First-principles data

SnHPO3 in Cc was studied in r²SCAN+rVV10, where its √⟨u_a²⟩ of P at 298 K equals 0.097 Å, its RMS atomic displacement (P, b axis, 298 K) equals 0.104 Å, its root mean square atomic displacement (P, ∥ c, 298 K) equals 0.090 Å, its √⟨u_a²⟩ of O at 298 K equals 0.121 Å, its RMS atomic displacement (O, b axis, 298 K) equals 0.126 Å and its root mean square atomic displacement (O, ∥ c, 298 K) equals 0.111 Å.
Within DFT-r2SCAN, UAuGe in P6₃/mmc is found to have an average QTAIM charge of U of 1.65 e, an average QTAIM charge of Au of -1.14 e and an average QTAIM charge of Ge of -0.51 e.
Within DFT-r2SCAN, HgRu2O6 in P-31m is found to have a Vzz(Hg) of 7.82 ×10²¹ V/m², a Hg-site field-gradient asymmetry parameter of 0.39, a size of the Hg NMR quadrupolar coupling CQ of 73.2 MHz and a highest pure quadrupole resonance frequency of mercury of 37.5 MHz.
Within DFT-r2SCAN, Mg₃RuIr₂Sn₃ in P6̄2m is found to have a Vzz(Ir) of 7.33 ×10²¹ V/m², an Ir-site field-gradient asymmetry parameter of 0.00, a size of the Ir NMR quadrupolar coupling CQ of 145 MHz and a highest pure quadrupole resonance frequency of iridium of 72.3 MHz.